Simulation summary

When ordered In2S0.5Se1.5Te (R3m) is calculated with LDA, the electronic density of states near the Fermi level (within about 0.2 eV) is 0.229 states/eV per atom.